Computed values

Ti<sub>5</sub>NbBi<sub>2</sub> (No. 139) | DFT (r2SCAN) | size of the Bi NMR quadrupolar coupling C<sub>Q</sub> 29.7 MHz | highest ν<sub>NQR</sub>(Bi) 4.94 MHz